Computed values

[HSE06] Ca₂SnTe₃ (space group P-3m1): average volume per atom = 33 Å³/atom